First-principles data

amorphous SiO2 with 4.1 OH per nm², bis(ethylcyclopentadienyl)ruthenium adsorbed on a full inhibitor layer of tris(dimethylamino)(methyl)silane (bound by SiMe(NMe2)3 + H* → SiC5H15N2* + C2H7N; 1.4 per nm²), less one molecule per cell,, 1.45 nm² cell, gas at 10 Pa / transition-state theory on optB88-vdW//r2SCAN+rVV10 (remark: not checked against measurements; one patch of a glass that a learned potential made; the slab has a lower form; with estimated vibrations) / log10 of the equilibrium fractional coverage by the intact molecule, ignoring reactions (250 °C) -1.2
a-Al2O3 with an OH site density of 7.2 sites/nm², MoCl5 adsorbed on a full inhibitor layer of butylphosphonic acid (bound by BuPO3H2 + OH* → PC4H10O3* + H2O; 5.4 per nm²), less one molecule per cell,, 1.11 nm² supercell, gas pressure 10 Pa / transition-state theory on optB88-vdW//r2SCAN+rVV10 (remark: not checked against measurements; one patch of a glass that a learned potential made; the reference layer relaxed to a lower form; the slab has a lower form; with estimated vibrations) / log10 of the equilibrium fractional coverage by the intact molecule, ignoring reactions (400 °C) -4.8
a-HfO2 with an OH site density of 6.7 sites/nm², bis(cyclopentadienyl)dimethylhafnium adsorbed on a full inhibitor layer of bis(dimethylamino)dimethylsilane (bound by SiMe2(NMe2)2 + H* → SiC4H12N* + C2H7N; 1.7 per nm²), less one molecule per cell,, 1.19 nm² supercell, gas pressure 10 Pa / transition-state theory on optB88-vdW//r2SCAN+rVV10 (remark: not checked against measurements; one patch of a glass that a learned potential made; with estimated vibrations) / log10 of the equilibrium fractional coverage by the intact molecule, ignoring reactions (250 °C) -1.7
bare W(110), (cyclopentadienyl)trimethoxohafnium adsorbed on a full inhibitor layer of butanethiol (bound by BuSH → C4H9* + S* + ½ H2; 2.7 per nm²), 1.48 nm² cell, gas at 10 Pa / transition-state theory on rev-vdW-DF2//r2SCAN+rVV10 (remark: not checked against measurements; with estimated vibrations) / log10 of the equilibrium fractional coverage by the intact molecule, ignoring reactions (250 °C) -8.0
β-Si3N4(0001) with 6.0 Si-H and 6.0 NH per nm², (dimethylamino)trimethylsilane adsorbed, 1.50 nm² cell, gas at 10 Pa / transition-state theory on rev-vdW-DF2//r2SCAN+rVV10 (remark: not checked against measurements) / log10 of the equilibrium fractional coverage by the intact molecule, ignoring reactions (250 °C) -9.2
bare Ru(0001), tricarbonyl(trimethylenemethane)ruthenium adsorbed on a full inhibitor layer of (dimethylamino)trimethylsilane (bound by SiMe3(NMe2) → SiC5H14N* + ½ H2; 1.9 per nm²), 1.57 nm² cell, gas at 10 Pa / transition-state theory on r2SCAN+rVV10 (remark: not checked against measurements; it binds more strongly between the inhibitors; with estimated vibrations) / log10 of the equilibrium fractional coverage by the intact molecule, ignoring reactions (250 °C) -13.2